Computed values

When monoclinic Bi$_{7}$Ta$_{3}$O$_{18}$ (space group No. 12) is calculated with r²SCAN, the shear modulus is 53.0 GPa, the Young's modulus is 132 GPa, the Poisson ratio is 0.24, the density is 9.33 g/cm³, the hydrostatic bulk modulus is 70.4 GPa and the universal anisotropy index is 1.6. As measured, Bi7Ta3O18 (phase not stated) has a density of 9.395 g/cm³ (from XRD lattice parameters).

When SrTiN2 (space group P4/nmm) is calculated with r²SCAN, the shear modulus is 56.3 GPa, the Young's modulus is 148 GPa, the Poisson ratio is 0.31, the density is 4.68 g/cm³, the hydrostatic bulk modulus is 129 GPa and the universal anisotropy index is 2.9.

When orthorhombic LaPtAl$_{4}$ (space group No. 63) is calculated with r²SCAN, the shear modulus is 58.7 GPa, the Young's modulus is 145 GPa, the Poisson ratio is 0.23, the density is 6.25 g/cm³, the hydrostatic bulk modulus is 90.4 GPa and the universal anisotropy index is 0.19.

We ran r²SCAN on Y8PtIn2 (space group C2/m) and found that its shear modulus is 21.4 GPa, its Young's modulus is 56.6 GPa, its Poisson ratio is 0.33, its density is 5.96 g/cm³, its hydrostatic bulk modulus is 53.5 GPa and its universal anisotropy index is 2.5.

When AgSb2Se4 (space group C2/m) is calculated with r²SCAN+rVV10, the shear modulus is 16.3 GPa, the Young's modulus is 43.7 GPa, the Poisson ratio is 0.34, the density is 6.16 g/cm³, the hydrostatic bulk modulus is 42.5 GPa and the universal anisotropy index is 1.1.

When tetragonal MoRhPt$_{2}$ (space group No. 119) is calculated with r²SCAN, the shear modulus is 128 GPa, the Young's modulus is 335 GPa, the Poisson ratio is 0.31, the density is 16.5 g/cm³, the hydrostatic bulk modulus is 292 GPa and the universal anisotropy index is 0.67.

When monoclinic Ni$_{3}$Pt$_{2}$Cu$_{2}$ (space group No. 12) is calculated with r²SCAN, the shear modulus is 72.3 GPa, the Young's modulus is 194 GPa, the Poisson ratio is 0.34, the density is 13.4 g/cm³, the hydrostatic bulk modulus is 200 GPa and the universal anisotropy index is 1.2.

We ran r²SCAN on monoclinic BaZnIn (space group No. 12) and found that its shear modulus is 12.8 GPa, its Young's modulus is 32.4 GPa, its Poisson ratio is 0.27, its density is 5.95 g/cm³, its hydrostatic bulk modulus is 19.0 GPa and its universal anisotropy index is 4.0.

When CaFe2O4-type BaHo$_{2}$O$_{4}$ is calculated with r²SCAN, the shear modulus is 66.6 GPa, the Young's modulus is 171 GPa, the Poisson ratio is 0.28, the density is 8.23 g/cm³, the hydrostatic bulk modulus is 129 GPa and the universal anisotropy index is 0.11.

When hexagonal Sc$_{4}$GeC$_{2}$S (space group No. 187) is calculated with r²SCAN, the shear modulus is 85.8 GPa, the Young's modulus is 208 GPa, the Poisson ratio is 0.21, the density is 3.98 g/cm³, the hydrostatic bulk modulus is 119 GPa and the universal anisotropy index is 0.04.

We ran r²SCAN on cubic antiperovskite Ca3GeO (space group Pm-3m) and found that its shear modulus is 55.6 GPa, its Young's modulus is 130 GPa, its Poisson ratio is 0.17, its density is 3.33 g/cm³, its hydrostatic bulk modulus is 64.6 GPa and its universal anisotropy index is 0.01.

When tetragonal AgZn$_{2}$InTe$_{4}$ (space group No. 121) is calculated with r²SCAN+rVV10, the shear modulus is 18.4 GPa, the Young's modulus is 49.1 GPa, the Poisson ratio is 0.33, the density is 5.85 g/cm³, the hydrostatic bulk modulus is 48.4 GPa and the universal anisotropy index is 0.78.

We ran r²SCAN on tetragonal ScNi$_{2}$Pt (space group No. 123) and found that its shear modulus is 90.6 GPa, its Young's modulus is 233 GPa, its Poisson ratio is 0.28, its density is 10.9 g/cm³, its hydrostatic bulk modulus is 179 GPa and its universal anisotropy index is 0.32.

When trigonal ScGaTeO$_{6}$ (space group No. 163) is calculated with r²SCAN, the shear modulus is 94.2 GPa, the Young's modulus is 240 GPa, the Poisson ratio is 0.28, the density is 5.59 g/cm³, the hydrostatic bulk modulus is 173 GPa and the universal anisotropy index is 0.24.

We ran r²SCAN on monoclinic La$_{2}$PdGe$_{2}$ (space group No. 12) and found that its shear modulus is 34.8 GPa, its Young's modulus is 90.5 GPa, its Poisson ratio is 0.30, its density is 7.09 g/cm³, its hydrostatic bulk modulus is 74.2 GPa and its universal anisotropy index is 0.39.

When monoclinic C$_{4}$H$_{4}$O$_{4}$Pb (space group No. 14) is calculated with r²SCAN+rVV10, the shear modulus is 10.3 GPa, the Young's modulus is 27.1 GPa, the Poisson ratio is 0.31, the density is 3.98 g/cm³, the hydrostatic bulk modulus is 24.4 GPa and the universal anisotropy index is 1.5.

When orthorhombic TiVCr (space group No. 74) is calculated with r²SCAN, the shear modulus is 41.1 GPa, the Young's modulus is 115 GPa, the Poisson ratio is 0.39, the density is 5.97 g/cm³, the hydrostatic bulk modulus is 181 GPa and the universal anisotropy index is 0.56.

When monoclinic Zn$_{2}$Ge$_{2}$As$_{3}$P (space group No. 5) is calculated with r²SCAN, the shear modulus is 46.6 GPa, the Young's modulus is 115 GPa, the Poisson ratio is 0.24, the density is 5.06 g/cm³, the hydrostatic bulk modulus is 73.2 GPa and the universal anisotropy index is 0.49.

We ran r²SCAN+rVV10 on C6H13CdNO9 (space group P2_1) and found that its shear modulus is 10.0 GPa, its Young's modulus is 26.9 GPa, its Poisson ratio is 0.34, its density is 2.27 g/cm³, its hydrostatic bulk modulus is 28.0 GPa and its universal anisotropy index is 1.1.

We ran r²SCAN on Mg2PdAl3 (space group P63/mmc) and found that its shear modulus is 52.7 GPa, its Young's modulus is 133 GPa, its Poisson ratio is 0.26, its density is 3.83 g/cm³, its hydrostatic bulk modulus is 91.7 GPa and its universal anisotropy index is 0.11.

We ran r²SCAN on trigonal Ta$_{3}$VGe$_{2}$C$_{2}$ (space group No. 156) and found that its shear modulus is 108 GPa, its Young's modulus is 276 GPa, its Poisson ratio is 0.28, its density is 11.7 g/cm³, its hydrostatic bulk modulus is 214 GPa and its universal anisotropy index is 1.0.

When hexagonal Rh$_{2}$SbTe$_{2}$ (space group No. 194) is calculated with r²SCAN+rVV10, the shear modulus is 32.2 GPa, the Young's modulus is 84.4 GPa, the Poisson ratio is 0.31, the density is 8.76 g/cm³, the hydrostatic bulk modulus is 68.3 GPa and the universal anisotropy index is 0.52.

We ran r²SCAN on orthorhombic La$_{3}$Au$_{4}$In$_{4}$ (space group No. 71) and found that its shear modulus is 28.3 GPa, its Young's modulus is 76.1 GPa, its Poisson ratio is 0.34, its density is 10.2 g/cm³, its hydrostatic bulk modulus is 80.4 GPa and its universal anisotropy index is 0.54.

We ran r²SCAN on ScZrW4 (space group F-43m) and found that its shear modulus is 81.2 GPa, its Young's modulus is 216 GPa, its Poisson ratio is 0.33, its density is 13.1 g/cm³, its hydrostatic bulk modulus is 207 GPa and its universal anisotropy index is 0.14.

We ran r²SCAN+rVV10 on YSc2In3Se6 (space group C2/m) and found that its shear modulus is 26.9 GPa, its Young's modulus is 67.5 GPa, its Poisson ratio is 0.25, its density is 5.31 g/cm³, its hydrostatic bulk modulus is 45.9 GPa and its universal anisotropy index is 0.70.

When monoclinic PtAgZn$_{4}$ (space group No. 12) is calculated with r²SCAN, the shear modulus is 35.8 GPa, the Young's modulus is 98.0 GPa, the Poisson ratio is 0.37, the density is 10.7 g/cm³, the hydrostatic bulk modulus is 125 GPa and the universal anisotropy index is 2.5.

We ran r²SCAN on Mg3Pt3CuZn2 (space group P-62m) and found that its shear modulus is 54.5 GPa, its Young's modulus is 144 GPa, its Poisson ratio is 0.32, its density is 10.6 g/cm³, its hydrostatic bulk modulus is 136 GPa and its universal anisotropy index is 0.50.

We ran r²SCAN+rVV10 on 2H-WS$_{2}$ and found that its shear modulus is 34.9 GPa, its Young's modulus is 87.1 GPa, its Poisson ratio is 0.25, its density is 7.48 g/cm³, its hydrostatic bulk modulus is 35.0 GPa and its universal anisotropy index is 12. Measurements on it find a density of 7.51 g/cm³ and a bulk modulus of 61 GPa. Measurements on WS2 (P63/mmc) find a Young's modulus of 302.4 GPa (monolayer).

We ran r²SCAN on cubic Ba$_{2}$HgSn (space group No. 225) and found that its shear modulus is 18.8 GPa, its Young's modulus is 46.1 GPa, its Poisson ratio is 0.22, its density is 6.55 g/cm³, its hydrostatic bulk modulus is 27.9 GPa and its universal anisotropy index is 0.02.

When RhInSn (space group I4/mmm) is calculated with r²SCAN, the shear modulus is 45.4 GPa, the Young's modulus is 118 GPa, the Poisson ratio is 0.30, the density is 8.82 g/cm³, the hydrostatic bulk modulus is 99.1 GPa and the universal anisotropy index is 0.08.

When orthorhombic Y$_{3}$MgAg (space group No. 63) is calculated with r²SCAN, the shear modulus is 25.2 GPa, the Young's modulus is 64.8 GPa, the Poisson ratio is 0.28, the density is 4.85 g/cm³, the hydrostatic bulk modulus is 49.9 GPa and the universal anisotropy index is 0.51.

We ran r²SCAN on tetragonal Er$_{2}$Os$_{3}$Ga$_{10}$ (space group No. 127) and found that its shear modulus is 87.1 GPa, its Young's modulus is 217 GPa, its Poisson ratio is 0.25, its density is 10.8 g/cm³, its hydrostatic bulk modulus is 143 GPa and its universal anisotropy index is 0.21.